formula & system & method & remark & zero-point vibrational energy contribution to the heat of reaction [kJ mol⁻¹] \\
\hline
gas-phase reaction Ru(cymene) + Si(OH)4 → RuH(OSi(OH)3)(cymene) & second reactant: a molecular model of a silanol, in a model with no Si-H; surface modeled: silica; cymene: p-cymene & ωB97X-D3(BJ) (ωB97X-V for some structures) & the new group bends back onto the metal, which a surface may not allow & 8.0 \\